Computed values

Mo$_2$TaS$_5$Se, 2D slab by DFT (PBEsol) -> calculated bandgap 0.00 eV
B$_2$NAs in P$\bar{6}$m2, no. 187, cell parameters taken from B$_2$NP by rev-vdW-DF2 -> average distance from each atom to its closest neighbor 1.686 Å, mean bond length between the As site and its 3 nearest neighbours 1.686 Å
low cristobalite (silica) by r2SCAN meta-GGA -> K$_0$ 15 GPa; vs measured: bulk modulus 11.5 GPa (α-cristobalite (cristobalite I))
HfCoSi in F$\bar{4}$3m, no. 216, biaxially strained by -1.5% in the (110) plane by DFT (PBEsol) -> near-Fermi-level density of states (DOS, window half-width ≈ 0.2 eV) 1.484 states/eV per atom, average Fermi velocity 1.689 10⁵ m/s, spin polarization ratio near the Fermi energy -20.43 %, largest single-site spin moment (m$_{max}$) 0.368 Bohr magnetons, elastic strain energy 5.224 meV per atom, average in-plane normal stress (+ tensile, − compressive) -3.518 GPa
Co$_3$Fe in C2/m, no. 12 by MACE-MPA-0 (machine-learned potential) -> isotropic shear modulus μ (Hill approximation) 56.94 GPa, modulus of elasticity (Hill average) 152.6 GPa, Hill-averaged Poisson ratio 0.340, speed of sound (longitudinal, polycrystalline) 5.222 km s⁻¹, transverse wave speed c$_T$ in a polycrystalline solid 2.571 km s⁻¹, θ$_D$ from elastic constants 384.0 K
ordered MoS$_{1.5}$Se$_{0.5}$ in P$\bar{3}$m1, no. 164, P$\bar{3}$m1-type order, 5% pairs of dissimilar atoms by PBE+D3(BJ) -> energy relative to the P3m1 ordering 1.295 meV per atom
tin disulfide in Fm$\bar{3}$m, no. 225 by r2SCAN meta-GGA -> calculated bandgap 0.00 eV; vs measured: SnS2 (P-3m1): band gap 2.28 eV (single crystal, p-type, halogen-free vapor transport, 5% excess sulfur)
Ag$_2$NiGeO$_4$ in Pmm2, no. 25, biaxially strained by +1% in the (001) plane by DFT (PBEsol) -> average volume per atom 11.8 Å³ per atom